yttrium nickel aluminum sulfide Y3NiAlS7 (P63), double counting: following, bands: r2scan, kelvin: 600 by r2SCAN+DMFT at 600 K with no U on the anions → minimum of the magnetic-ion character at the VBM and at the CBM (DMFT, 0 if gapless or if the gap is set by a wide band) 26 %